DFT results

HSE06+D3(BJ) gives GeSeS (P-4m2, tetragonal) a computed minimum direct band gap of 1.285 eV. DSH gives Ga5AlN6 (Pmm2, orthorhombic) a computed minimum direct band gap of 3.756 eV. HSE06 predicts that NaAlSe2 (I-42d, tetragonal) has a computed minimum direct band gap of 3.717 eV and a direction-averaged hole mass mh (harmonic mean) of 0.619 m_0. HSE06 gives Sb4N6Se (Pnnm, orthorhombic) a computed minimum direct band gap of 1.178 eV, a VRH shear modulus G of 19.06 GPa, a VRH-averaged elastic modulus E of 49.05 GPa, a Voigt-Reuss-Hill Poisson ratio ν_VRH of 0.287, a polycrystalline P-wave velocity of 3.743 km/s and a polycrystalline shear wave velocity of 2.047 km/s.